Computed values

r²SCAN+rVV10 predicts that a surface Si atom (bonded to 3 Si, and to O of the adsorbate; 0.5 Å below the adsorbate-free surface's top heavy atom) beside intact adsorbed H2O2 on bare Si(100) in the p(2×2) buckled-dimer reconstruction (0.85 nm⁻² coverage) (remark: at best metastable, as a reacted form is lower) has a minimum bond distance r_min(Si–Si) of 2.35 Å, a longest Si–Si bond of 2.39 Å and a d(Si–O_ads) of 1.92 Å.